1. Cu5 Mg1, (110) slab, about 10 Å thick ({311} on the underlying cubic axes), with Pd for the outermost Cu: r2SCAN meta-GGA work function Φ 4.6 eV
2. B2 W3 (space group P4/mbm, tetragonal), (1 0 1) surface, 8.4 Å film: GGA-PBEsol work function Φ 4.3 eV
3. Al3 Ta2 (space group Fdd2, orthorhombic), (1 0 0) surface, 4.6 Å film: HSE06 hybrid DFT work function Φ 4.5 eV
4. HfB (space group Cmcm), (100) surface, 10.5 Å film: r²SCAN+SOC work function Φ 3.8 eV